Crystal & Space group & Functional & Density of states within about 0.4 eV of the Fermi level [states/eV per atom] & Spin polarisation near the Fermi level [%] & Largest spin moment on one atom [μB] \\
\hline
VMoS$_4$ & P$\bar{3}$m1 & DFT (LDA) & 0.361 & -7.75 & 0.395 \\